compound  case  functional  remark  result
reaction Mo((CH3)3CN)2(N(CH3)2)2* → Mo((CH3)3CN)2(N(CH3)2)* + N(CH3)2* on Mo(110) precovered with 24.0 B per nm²  A = 1.75 nm²  rev-vdW-DF2  the search may have missed a lower arrangement of the layer  Mo-N bond length in the transition state (breaking bond) 2.90 angstrom; imaginary frequency of the transition state (magnitude, rigid slab) 85 1/cm; net atomic Bader charges summed over the adsorbate in the transition state -0.29 e; zero-point vibrational energy correction to the forward reaction barrier -0.01 eV
the gas-phase dissociative ionization e⁻ + GaMeF → GaF⁺ + CH3 + 2 e⁻  -  CCSD(T)//ωB97X-D3(BJ)  not checked against measurements  E_th (thermochemical, 0 K) 11.30 eV